First-principles data

Mg4TaNbN6 (C2, No. 5) | rVV10 | volume per atom 10.7 A^3/atom
Ga2AlInAs3Sb (Cm, No. 8), (100) plane strained biaxially by +2%, remaining dimensions unchanged | r2SCAN meta-GGA (remark: without LO-TO splitting) | highest Γ-point phonon frequency 332 cm^-1
Ca4Sc6O13 (I-43m) | DFT (PBEsol) | volume per atom 17.6 A^3/atom
Zn3CdSb8 (P1, No. 1) | HSE06 hybrid DFT | calculated bandgap 1.16 eV